Computed values

At the HSE level, a W substitutional in Si (elemental silicon) (charge -1, spin 1/2, about D2d symmetry, nucleus: Si with 4 Si at 2.35 to 2.36 Å, 3.87 Å from the atom with the most spin, mean of 4 alike) shows a net spin within the atom's Voronoi cell of 0.017 electrons, a spin-up minus spin-down s occupation in the atom's PAW sphere of 0.005 electrons and a p-projected spin magnetization within the atom's PAW sphere of 0.006 electrons.
According to PBEsol on HSE06 geometries, Mo in an interstitial position in 4H-carborundum (4H polytype, charge +3, spin 3/2, about C3v symmetry, nucleus: Si with 4 C at 1.88 to 1.91 Å, 3.69 Å from the atom with the most spin, mean of 3 alike) (remark: the ground state is unsure) has a net spin within the atom's Voronoi cell of 0.013 electrons.
According to DD-PBE0 on HSE06 geometries, a Ni dopant on a Si site in sinoite (disilicon dinitride oxide) (charge +1, spin 5/2, about C1 symmetry, nucleus: Si with 1 O at 1.61 Å and 3 N at 1.71 to 1.74 Å, 3.09 Å from the atom with the most spin, mean of 2 alike) has a net spin within the atom's Voronoi cell of 0.004 electrons.
At the DD-PBE0 on HSE06 geometries level, Y on Hf's site next to Y on Hf's site in HfSiO4 [I41/amd] (charge 0, spin 1, about C2h symmetry, nucleus: Si with 4 O at 1.59 to 1.68 Å, 1.68 Å from the atom with the most spin, mean of 2 alike) shows a net spin within the atom's Voronoi cell of -0.013 electrons.
At the r²SCAN on HSE06 geometries level, a defect pair of a Hf dopant on an Al site and a N dopant on an O site in alpha-aluminum(III) oxide [R-3c, No. 167] (charge -1, spin 1/2, about C1 symmetry, nucleus: O with 3 Al at 1.81 to 2.05 Å and 1 Hf at 2.21 Å, 2.21 Å from the atom with the most spin) shows a net spin within the atom's Voronoi cell of 0.043 electrons.
According to PBEsol on HSE06 geometries, a Ti dopant on a Ga site in GaP (gallium monophosphide) (charge 0, spin 1/2, about D2 symmetry, nucleus: P with 4 Ga at 2.35 to 2.36 Å, 5.97 Å from the atom with the most spin, mean of 4 alike) (remark: another electronic state than HSE06's) has a net spin within the atom's Voronoi cell of 0.003 electrons.
At the HSE level, a defect pair of a F dopant on an O site and an In dopant on a Sn site in rutile tin(IV) oxide [P42/mnm, No. 136] (charge +1, spin 1/2, about Cs symmetry, nucleus: Sn with 6 O at 2.01 to 2.18 Å, 2.18 Å from the atom with the most spin) shows a net spin within the atom's Voronoi cell of -0.006 electrons, a spin-up minus spin-down s occupation in the atom's PAW sphere of -0.003 electrons, a p-projected spin magnetization within the atom's PAW sphere of -0.006 electrons, a N_d↑ − N_d↓ in the atom's PAW sphere of -0.003 electrons and a f component of the site's PAW-sphere spin magnetisation of 0.001 electrons.
According to PBEsol on HSE06 geometries, a Sn dopant on a La site in hexagonal lanthanum sesquioxide [P-3m1, No. 164] (charge 0, spin 1/2, about C3v symmetry, nucleus: La with 7 O at 2.40 to 2.74 Å, 5.63 Å from the atom with the most spin, mean of 3 alike) (remark: this charge is never the stable one) has a net spin within the atom's Voronoi cell of 0.003 electrons.
According to r²SCAN on HSE06 geometries, Re on Ga's site in InGaZnO4 [P2/m] (Ga and Zn ordered in rows, charge +1, spin 3/2, about C1 symmetry, nucleus: In with 6 O at 2.13 to 2.25 Å, 3.7 Å from the atom with the most spin) has a net spin within the atom's Voronoi cell of 0.007 electrons.
At the PBEsol on HSE06 geometries level, a defect pair of a F dopant on an O site and F in an interstitial position in baddeleyite (zirconium(IV) oxide) (charge -1, spin 1/2, on the O site with 3 Zr at a mean 2.09 Å, about C1 symmetry, nucleus: F with 3 Zr at 2.24 to 2.52 Å, 1 F at 2.27 Å and 4 O at 2.36 to 2.54 Å, part of the defect, 2.52 Å from the atom with the most spin) shows a net spin within the atom's Voronoi cell of 0.015 electrons.
At the r²SCAN on HSE06 geometries level, a defect pair of an In dopant on a Hf site and a N dopant on an O site in monoclinic hafnium(IV) oxide [P21/c, No. 14] (charge -1, spin 1/2, on the O site with 3 Hf at a mean 2.08 Å, about C1 symmetry, nucleus: Hf with 6 O at 2.04 to 2.23 Å and 1 N at 2.10 Å, 2.1 Å from the atom with the most spin) (remark: this charge is never the stable one) shows a net spin within the atom's Voronoi cell of -0.002 electrons.
According to DD-PBE0 on HSE06 geometries, Ag on Si's site in zinc-blende SiGe [F-43m] (an ordered alloy, charge -2, spin 1/2, about C1 symmetry, nucleus: Si with 4 Ge at 2.40 to 2.41 Å, 6.01 Å from the atom with the most spin) has a net spin within the atom's Voronoi cell of 0.038 electrons.
At the PBEsol on HSE06 geometries level, a defect pair of a Sn dopant on a Ga site and a vacancy on the Ga sublattice in GaN (gallium mononitride) (charge +1, spin 3/2, about Cs symmetry, nucleus: Sn with 4 N at 1.99 to 2.08 Å, part of the defect, 4.67 Å from the atom with the most spin) (remark: the ground state is unsure) shows a net spin within the atom's Voronoi cell of -0.001 electrons.
According to DD-PBE0 on HSE06 geometries, N on O's site next to W on Hf's site in HfZrO4 [Pc] (polar orthorhombic phase, Hf and Zr in alternate (001) planes, charge -1, spin 1, on the O site with 2 Hf and 2 Zr at a mean 2.19 Å, about C1 symmetry, nucleus: Zr with 6 O at 2.07 to 2.27 Å and 1 N at 2.09 Å, 3.4 Å from the atom with the most spin) has a net spin within the atom's Voronoi cell of 0.013 electrons.
According to PBEsol on HSE06 geometries, a Ni dopant on an Y site in cubic yttrium sesquioxide [Ia-3, No. 206] (charge -1, spin 1, on the Y site with 6 O at a mean 2.28 Å, about S6 symmetry, nucleus: Ni with 6 O at 2.24 Å, part of the defect and with the most spin) has a net spin within the atom's Voronoi cell of 1.576 electrons.
At the PBEsol on HSE06 geometries level, an Ir dopant on a Si site in beta-trisilicon tetranitride (charge -1, spin 1, about Cs symmetry, nucleus: Ir with 5 N at 1.94 to 2.51 Å, part of the defect and with the most spin) (remark: the ground state is unsure) shows a net spin within the atom's Voronoi cell of 1.073 electrons.
At the HSE level, a defect pair of a Li dopant on a Ga site and a Ti dopant on a Ga site in beta-gallium sesquioxide [C2/m, No. 12] (charge 0, spin 1/2, on the Ga site with 4 O at a mean 1.84 Å and the Ga site with 6 O at a mean 2.00 Å, about C1 symmetry, nucleus: Ga with 4 O at 1.83 to 1.86 Å, 3.31 Å from the atom with the most spin) shows a net spin within the atom's Voronoi cell of -0.002 electrons, a spin-up minus spin-down s occupation in the atom's PAW sphere of -0.001 electrons, a p-projected spin magnetization within the atom's PAW sphere of -0.002 electrons and a N_d↑ − N_d↓ in the atom's PAW sphere of 0.001 electrons.
According to HSE, a defect pair of a Si dopant on a Ge site and a vacancy on the Ge sublattice in rutile germanium(IV) oxide [P42/mnm, No. 136] (charge -2, spin 1, about C1 symmetry, nucleus: Si with 6 O at 1.76 to 1.81 Å, part of the defect, 5.4 Å from the atom with the most spin) has a net spin within the atom's Voronoi cell of -0.010 electrons, a spin-up minus spin-down s occupation in the atom's PAW sphere of -0.003 electrons, a p-projected spin magnetization within the atom's PAW sphere of -0.006 electrons and a N_d↑ − N_d↓ in the atom's PAW sphere of -0.003 electrons.
At the HSE level, an In antisite on the P site in InP (indium monophosphide) (charge +3, spin 1/2, about Cs symmetry, nucleus: P with 4 In at 2.49 to 2.57 Å, 4.51 Å from the atom with the most spin, mean of 2 alike) (remark: this charge is never the stable one) shows a net spin within the atom's Voronoi cell of 0.046 electrons, a spin-up minus spin-down s occupation in the atom's PAW sphere of 0.002 electrons, a p-projected spin magnetization within the atom's PAW sphere of 0.024 electrons and a N_d↑ − N_d↓ in the atom's PAW sphere of 0.001 electrons.
At the HSE level, Hf on In's site next to interstitial F in bixbyite In2O3 [Ia-3] (charge +1, spin 1/2, on the In site with 6 O at a mean 2.19 Å, about C1 symmetry, nucleus: F with 1 Hf at 2.07 Å, 1 In at 2.17 Å and 1 O at 2.23 Å, part of the defect, 2.23 Å from the atom with the most spin) (remark: a lower, rearranged state exists) shows a net spin within the atom's Voronoi cell of 0.069 electrons, a spin-up minus spin-down s occupation in the atom's PAW sphere of 0.002 electrons and a p-projected spin magnetization within the atom's PAW sphere of 0.067 electrons.
According to r²SCAN on HSE06 geometries, a defect pair of a C dopant on a N site and a Ca dopant on an Al site in AlN (aluminium nitride) (charge -1, spin 1/2, about C3v symmetry, nucleus: C with 3 Al at 1.92 Å and 1 Ca at 2.25 Å, part of the defect and with the most spin) has a net spin within the atom's Voronoi cell of 0.708 electrons.
According to r²SCAN on HSE06 geometries, a defect pair of a Ga dopant on a Si site and a Ga dopant on a Si site in quartz (silicon(IV) oxide) [P3221, No. 154] (charge -1, spin 1/2, about C1 symmetry, nucleus: Si with 4 O at 1.59 to 1.62 Å, 3.99 Å from the atom with the most spin) has a net spin within the atom's Voronoi cell of 0.000 electrons.
At the PBEsol on HSE06 geometries level, an Os dopant on a Ti site in rutile (titanium(IV) oxide) (charge 0, spin 1, about D2h symmetry, nucleus: Ti with 6 O at 1.91 to 2.00 Å, 3.59 Å from the atom with the most spin, mean of 4 alike) shows a net spin within the atom's Voronoi cell of 0.031 electrons.
According to r²SCAN on HSE06 geometries, a Pt substitutional in Ge (germanium) (at the measured lattice, charge +1, spin 1/2, about C3v symmetry, nucleus: Ge with 4 Ge at 2.44 to 2.46 Å, 4.05 Å from the atom with the most spin, mean of 3 alike) (remark: sensitive to the k-mesh) has a net spin within the atom's Voronoi cell of 0.036 electrons.